According to DFT (LDA), Mg4Sc6HfZr (I4/mmm) (+2% equibiaxial strain in (001)) has a density of states within about 0.4 eV of the Fermi energy of 1.207 states/eV per atom.
At the BEEF-vdW level, Au5NiAs (P4/mmm) shows a density of states within about 0.4 eV of the Fermi energy of 0.782 states/eV per atom.